DFT results

According to HSE, CuHgGaSe3 in C2221 has a calculated Eg^dir of 0.67 eV.
According to GGA-PBEsol, B3F11Na2 in P1, No. 1 has a formation energy of -2.92 eV/atom.
According to r²SCAN, LiPdBe in P4mm has a bulk modulus K of 48 GPa.
According to r2SCAN+rVV10, Gd2I2P in P-3m1, No. 164 has a net magnetic moment μ of 0.00 μ_B/atom.
According to r2SCAN+U, Fe3O6V in C2, No. 5 has a mean atomic volume of 10.9 Å³/atom.
According to r²SCAN, IrNiO6Sr2 in C2/m, No. 12 has a formation energy of -1.93 eV/atom.
At the r2SCAN+U level, KCrBr2F2 in C2/c shows a mass density of 3.26 g/cm^3 and a formation energy with respect to competing phases of 33 meV/atom.
At the HSE level, CsHgS3Y in Cmcm, No. 63 shows a calculated energy gap of 3.06 eV.